Calculated properties

RuIr₂TaSi₂ (I4mm, tetragonal); r2SCAN+D3(BJ); ΔE_mix vs. P4/mmm TaRu₃Si₂ and P4/mmm TaIr₃Si₂ -100.1 meV/atom
SnInMg₂Sr(100) surface (I4mm, tetragonal), film thickness 7.0 Å; r²SCAN; E_vac − E_F 3.55 eV
K2NiF4-type Ca2SiO4 (I4/mmm); B1WC; calculated widest band gap in the vicinity of the Fermi level 5.830 eV; calculated HOMO-LUMO energy gap ΔE_HL 5.830 eV
Ti3NbNi4 (I4mm); RPA@r2SCAN; ΔE_mix vs. P4/nmm TiNi and P4/nmm NbNi -22.09 meV/atom